DFT results

polar o-phase (Pca21) HfO2 (101) film with 8 layers of metal ions and vacuum on both sides, polar axis: c, surface substitution: O by NH, 1 per face, cell area: 36 Å² by PBEsol on r2SCAN+rVV10 geometries (remark: not checked against measurements; includes the effect of the field from its faces' net charge; the bare film is only metastable; it may have no barrier to the lower form; only metastable) -> energy change from the bare film (per O replaced by NH, taking up NH3 and giving off H2O, negative if favorable) 0.816 eV